Computed values

CdGa4P4Se (R3m), -1% uniaxial strain along [0001] / PBEsol (remark: doubtful) / static dielectric constant 12.7